Calculated properties

CsNa4Ba (P-6m2); PET-MAD-S 1.6 (machine-learned potential); enthalpy of formation 0.02 eV/atom